Computed values

amorphous indium-zinc oxide (1:3 In:Zn), O atom (bonded to 3 In and 1 Zn at 2.07 to 2.18 Å), melt-quench model no. 4, without defects by HSE06 on r2SCAN geometries (remark: such values missed their lab check; a learned potential made the glass) => oxygen-17 quadrupolar coupling C_Q 3.38 MHz
m-hafnium(IV) oxide, hafnium-site iron (Fe_Hf), charge -1, spin 5/2, about C1 symmetry, nucleus: O with 3 Hf at 2.13 to 2.24 Å and 1 Fe at 2.17 Å, 2.17 Å from the atom with the most spin by r2SCAN on HSE06 geometries (remark: in a test radical the isotropic part was over 25% off the all-electron value) => ¹⁷O isotropic hyperfine coupling constant -9.89 MHz, ¹⁷O anisotropic HFCC A_aniso (A∥ = A_iso + 2A_aniso) -2.33 MHz
1,3-dimethylimidazol-2-ylidene adsorbed on α-cristobalite SiO2(101) with 4.9 single silanols per nm², coverage 0.61 per nm², reacted: C5H9N2 (with H from the surface, unbound) by rev-vdW-DF2//r2SCAN+rVV10 (remark: the same calculation in r2SCAN+rVV10 missed its lab check) => reactive adsorption energy relative to the gas-phase molecule (negative = exothermic) -1.75 eV
Ge vacancy near the interface of SiO2 on relaxed Si0.75Ge0.25(001), d_int = 7.9 Å in Si₀.₇₅Ge₀.₂₅ (interface #1), 1NN shell: 1 Ge, 3 Si by HISS (remark: one site in one model; not converged with the cell's size; the same calculation in HSE06 missed its lab check) => E(-1/-2) − E_V, with E_V of Si₀.₇₅Ge₀.₂₅ 1.18 eV